bare cubic TaN(100), distorted, inhibitor layer of 3-hexyne (bound by hexyne → C6H9* + ½ H2), 1.54 nm² cell, 0.6 molecules per nm²
functional: r2SCAN+rVV10
remark: its electronic state is in doubt
mean d_C-Ta at the adsorbate-surface interface: 2.12 Å
mean Bader (QTAIM) charge of a molecule's largest adsorbed fragment: -1.15 e
change in the cell's dipole moment from the uninhibited surface (positive if its positive end points outward): -0.02 e Å